DFT results

Crystal	Symmetry	Theory	Long-time d-shell moment in the paramagnet (maximum over sites) [μB]	Largest instantaneous d-shell magnetic moment [μB]	QP mass enhancement
V2WSi2	P4/mbm	PBEsol+DMFT	0.240	1.820	1.198
rhombohedral Zr₂WTi₃	R3̄m, No. 166	PBEsol+DMFT	0.209	1.635	1.108
hexagonal ScNiSi	P6̄2m, No. 189	PBEsol+DMFT	0.033	0.999	1.085
tetragonal YMo₂Al₄	I4/mmm, No. 139	PBEsol+DMFT	0.143	1.753	1.109